PtCaH4, film, in (001) orientation,, thickness t ≈ 10 Å (ordered-cell indices)
functional: HSE12
CBM depth below vacuum: 4.24 eV

InGeTe3 [No. 162], two-dimensional crystal, 2-layer
functional: SG4
CBM depth below vacuum: 4.39 eV

MnSrCs2Br6 [No. 164], (10-10) slab, 13.3 Å slab
functional: WC
CBM depth below vacuum: 2.73 eV

ordered Mg0.5Cd0.5Te [No. 12], (0 1 0) slab, 4.2 Å slab
functional: DFT-HSE06
CBM depth below vacuum: 3.63 eV

Sr2AsCl [No. 166], (11-20) slab, 6.7 Å slab
functional: r2SCAN+SOC
CBM depth below vacuum: 2.65 eV

zinc monoselenide (ZnSe) [No. 160], (11-20) slab, 8.0 Å slab
functional: optB88-vdW
CBM depth below vacuum: 3.67 eV
lab value: ZnSe (F-43m): electron affinity = 3.9 eV

SrAl2Te4 [P4/nbm], (100) surface, 12.3 Å film
functional: r2SCAN+rVV10
CBM depth below vacuum: 3.61 eV

ordered InTe0.5Se0.5 [No. 164], two-dimensional crystal, 2-layer
functional: PBEsol+D3(BJ)
CBM depth below vacuum: 4.74 eV

K3Cl2I [No. 164], (11-20) slab, 11.4 Å slab
functional: DFT-HSE06
CBM depth below vacuum: 1.38 eV

KNa2VO4 [I-42m], (100) surface, 14.3 Å film
functional: HSE03
CBM depth below vacuum: 2.16 eV

ordered In0.5Ga0.25Al0.25Te [No. 121], (1 0 0) slab, 8.3 Å slab
functional: DFT-HSE06
CBM depth below vacuum: 4.75 eV

ordered PbS0.25Se0.25Te0.5 [No. 8], (0 1 0) slab, 8.8 Å slab
functional: DFT-PBEsol
CBM depth below vacuum: 3.80 eV

Sn4TiS5Se5, two-dimensional crystal
functional: DFT-HSE06
CBM depth below vacuum: 5.45 eV

MgCaSrP2 [No. 36], (0 1 0) slab, 8.2 Å slab
functional: DFT-PBEsol
CBM depth below vacuum: 1.98 eV

HRhS2 [Pmn21], sheet, 1 layer
functional: TPSS
CBM depth below vacuum: 4.68 eV

LuBiO3 [R3c], (11-20) surface, 5.9 Å film
functional: DFT-HSE06
CBM depth below vacuum: 1.61 eV

SrTiF6, (110) film, about 9 Å thick (on the ordered crystal's own axes), with Cl for the outermost F
functional: DFT-r2SCAN
CBM depth below vacuum: 5.16 eV

KHSe3 [No. 2], (1 0 0) slab, 6.3 Å slab
functional: PBEsol+D3(BJ)
CBM depth below vacuum: 3.52 eV

Nd2CN2O2 [No. 164], (11-20) slab, 3.8 Å slab
functional: DFT-PBEsol
CBM depth below vacuum: 3.21 eV

Sr2CaBN3 [P4/mmm], (110) surface, 7.8 Å film
functional: DFT-r2SCAN
CBM depth below vacuum: 1.44 eV

AcCsS2 [No. 166], (11-20) slab, 4.4 Å slab
functional: DFT-HSE06
CBM depth below vacuum: 1.59 eV

RaSnF6 [R-3], (11-20) surface, 11.3 Å film
functional: DFT-r2SCAN
CBM depth below vacuum: 3.61 eV

Nb2Ba2O7 [No. 12], (1 1 0) slab, 6.2 Å slab
functional: r2SCAN+rVV10
CBM depth below vacuum: 1.69 eV

InCdSbSe, film, in (11-20) orientation,, thickness t ≈ 9 Å (ordered-cell indices)
functional: mTASK
CBM depth below vacuum: 3.01 eV